Simulation summary

Formula & Space group & System & Functional & Result \\
\hline
Sc3Zr & I4/mmm & (112) surface & PBE & surface energy 1.30 J/m^2 \\
hexagonal Na$_{4}$BaO$_{3}$ & P$\bar{6}$m2 & - & PBEsol & ρ 3.65 g/cc \\